Simulation summary

## GaNiV [I4mm, tetragonal], neutral vacancy on the Ni sublattice (v_Ni), calculated in a cell of 27 atoms
r2SCAN+rVV10 results
density of states within about 0.4 eV of the Fermi level: 0.706 states/eV per atom

## Au5Y3 [P-62m, hexagonal], (10-10) slab, 12.6 Å thick layer
HSE06 results
work function: 3.40 eV

## LaCoNiAs2, (100) film, about 8 Å thick
PBEsol results
density of states within about 0.2 eV of the Fermi level: 0.822 states/eV per atom
spin polarisation near the Fermi level: -13.41 %
largest spin moment on one atom: 0.528 μB

## Fe3Si [P63/mmc, hexagonal], (0001) slab, 6.1 Å thick layer
HSEsol results
remark: doubtful
work function: 4.77 eV

## MgIrP [P21/c], Pt substituting for Ir, 1 in 8
HSE06 results
density of states within about 0.4 eV of the Fermi level: 0.160 states/eV per atom

## Fe2EuBaO5 [P4/mmm, tetragonal], neutral O interstitial (O_i), vs. pure elements, 36 atoms/cell
PBEsol results
remark: not the ground state
defect formation energy: -2.37 eV

## Tl2CaBr4 [C2/m, monoclinic], (100) slab, 12.2 Å thick layer
PET-OMAD-S (machine-learned potential) results
surface energy: 0.08 J/m2

## ZnCd7S5Se3 [P3m1, trigonal], neutral S on the Se site (S_Se) (site 3 of 3), vs. pure elements, 48 atoms/cell
r2SCAN+rVV10 results
defect formation energy: -0.35 eV

## Sr2Pt4Si3 [C2], neutral He interstitial, 36-atom cell
r2SCAN+SOC results
density of states within about 0.4 eV of the Fermi level: 0.471 states/eV per atom

## Co2Si [Pnma]
HSE06 results
calculated band gap: 0.00 eV
experiment: band gap = 0 eV (metallic, no gap)

## Tl2CdGeS4 [I-42m], (100) surface, 3.8 Å film
r2SCAN results
electron affinity: 4.58 eV

## LaSn [Cmcm], (001) surface, 13.2 Å film
PBEsol results
density of states within about 0.2 eV of the Fermi level: 0.860 states/eV per atom

## In4Se3S [Pm], sheet, 2 layers
rVV10 results
remark: doubtful
electron affinity: 5.13 eV

## Zn2La13 [P-1, triclinic]
vdW-DF-C09 results
density of states within about 0.4 eV of the Fermi level: 1.430 states/eV per atom

## Cr5CsS8 [C2/m, monoclinic]
PBEsol+DMFT results
remark: not the ground state
largest lasting moment of a d shell in the paramagnet: 3.114 μB
largest instantaneous moment of a d shell: 3.329 μB

## ferrous pseudobrookite (Ti2FeO5), (001) slab, 5.0 Å thick layer
r2SCAN+rVV10 results
ionization energy: 4.06 eV

## InNiF6 [R-3]
r2SCAN+rVV10 results
largest spin moment on one atom: 2.245 μB

## BiCu2Sr2Sb [C2/m, monoclinic]
PET-OMat-S (machine-learned potential) results
volume: 27.3 Å³/atom

## CuI, neutral I on the Cu site (I_Cu) in a sheet, supercell of 36 atoms, under iodine-rich conditions
r2SCAN+D3(BJ)-ATM results
remark: doubtful: a label or description may not fit the structure that was computed
defect formation energy: -0.32 eV

## Mn3Pt [Pm-3m]
MACE-MPA-0 (machine-learned potential) results
volume: 13.5 Å³/atom

## Ta2Nb5TiC6 [Amm2, orthorhombic]
r2SCAN results
density of states within about 0.4 eV of the Fermi level: 0.423 states/eV per atom
energy of mixing from Ti3TaC3 and Nb3TaC3 in the Cmcm structure: -7.503 meV/atom

## RhMo [P4/mmm, tetragonal], (110) slab, 11.5 Å thick layer
r2SCAN+SOC results
density of states within about 0.2 eV of the Fermi level: 0.823 states/eV per atom

## Sn3GaPd4Y2 [P-4m2, tetragonal], neutral vacancy on the Sn sublattice (V_Sn) (5-fold site), vs. pure elements, 30 atoms/cell
r2SCAN results
defect formation energy: 1.77 eV

## Al4InPSb4 [I-4, tetragonal], (100) slab, 4.8 Å thick layer
r2SCAN results
mean distance to the nearest neighbour: 2.635 Å
distance between the film's outermost nuclei: 3.844 Å
shortest distance between two atoms: 2.417 Å

## CuCo2Ti3 [P-3m1, trigonal], (10-10) slab, 10.9 Å thick layer
r2SCAN results
remark: doubtful
surface energy: 2.45 J/m2

## MnB4 [Pnnm, orthorhombic], (010) slab, 10.7 Å thick layer
PBEsol results
mean distance to the nearest neighbour: 1.750 Å
distance between the film's outermost nuclei: 10.02 Å
shortest distance between two atoms: 1.622 Å

## Pa3P4 [I-43d, cubic], neutral vacancy on the P sublattice (V_P), calculated in a cell of 28 atoms
HSE06 results
density of states within about 0.4 eV of the Fermi level: 0.877 states/eV per atom

## In3Zr [I4/mmm, tetragonal], (100) slab, 4.2 Å thick layer
HSE06 results
work function: 3.88 eV

## Ta2AlC MAX phase [P63/mmc]
HSE06 results
remark: doubtful: it includes the strain energy of another functional's geometry
energy of formation: -0.66 eV/atom

## AgSe2NbO7 [Cmcm], Sb substituting for Se, 1 in 8
optB88-vdW results
remark: doubtful: it includes the strain energy of another functional's geometry
substitution energy: -1.60 eV

## In3Cu2RhMg3 [P-62m, hexagonal], (10-10) slab, 13.1 Å thick layer
SOGGA results
remark: doubtful: it includes the strain energy of another functional's geometry
surface energy: 1.01 J/m2

## ZrHf2S4Te2 [P-3m1, trigonal], neutral Te on the S site (Te_S) (next to 3 Hf), vs. pure elements, 36 atoms/cell
HSE06+D3(BJ) results
remark: doubtful: it includes the strain energy of another functional's geometry
defect formation energy: 1.36 eV